Simulation summary

HISS+SOC run on (001) Li9BiSb2 surface (Immm), 13.9-Å-thick slab (remark: doubtful: it includes the strain energy of another functional's geometry) finished: surface energy = 0.54 J/m²
SevenNet-l3i5 (machine-learned potential) run on TaWSSe3 (Cm), P substituting for Se (site 1 of 6), 1 in 12 (remark: doubtful: it includes the strain energy of another functional's geometry) finished: substitution energy = 0.79 eV
r²SCAN+D3(BJ)-ATM run on (10-10) Ir2B3 surface (P6_3/mmc), 5.4-Å-thick slab finished: density of states within about 0.2 eV of the Fermi level = 0.148 states/eV per atom
HSE run on PbClBr (Pnma), Bi substituting for Pb, 1 in 8 finished: theoretical widest gap near the Fermi level = 2.202 eV, theoretical gap between filled and empty levels = 1.569 eV, net spin moment of the cell = 1 μB, largest spin moment on one atom = 0.444 μB
GGA-PBEsol run on Co2PtNi2Al5 (P4mm) finished: density of states within about 0.4 eV of the Fermi level = 0.473 states/eV per atom
r²SCAN run on HfZrSbAs (P-3m1), Si substituting for As (next to 6 Zr), 1 in 8 finished: density of states within about 0.4 eV of the Fermi level = 0.329 states/eV per atom
r²SCAN+SOC run on WRu5Al4 (P4/mmm), neutral vacancy on the Ru sublattice (V(Ru)) (site 2 of 3), 40-atom simulation cell finished: density of states within about 0.4 eV of the Fermi level = 0.652 states/eV per atom
HSE run on Ir8Rh, film with its surfaces parallel to the (100) planes, around 8 Å thick, {110} surface in the parent cubic setting, substitutional Au on the outermost Ir sites finished: work function = 5.28 eV
PET-MAD-S 1.6 (machine-learned potential) run on Ta2Nb4MoW5 (Cm) finished: energy of mixing from TaNb2Mo3 and TaNb2W3 in the P2/m structure = 0.313 meV/atom
HISS run on (11-20) Ga4AlN2As3 surface (R3m), 3.7-Å-thick slab finished: theoretical smallest direct gap = 3.050 eV
r²SCAN run on CuAl2-type Ta2Ni, In on the Ta site (In(Ta)), 1 in every 16 substituted finished: density of states within about 0.4 eV of the Fermi level = 0.830 states/eV per atom
DFT-LDA run on Rh3Ni (Pm-3m) finished: net magnetic moment = 0.40 μB per atom
r²SCAN run on Pd2Au5Ag (Pbam) finished: density of states within about 0.4 eV of the Fermi level = 0.315 states/eV per atom
SCAN+rVV10 run on Hf4ZrSe5Te5 (P3m1), neutral Se vacancy (site 3 of 5), 45-atom cell, from the pure elements (remark: doubtful: it includes the strain energy of another functional's geometry) finished: formation energy = 3.55 eV
optPBE-vdW run on (11-20) TaNb2VN4 surface (P3m1), 7.2-Å-thick slab finished: net magnetic moment = 0.01 μB per atom
rVV10 run on Al2S2Se (C2/m) finished: mean electron effective mass = 0.65 electron masses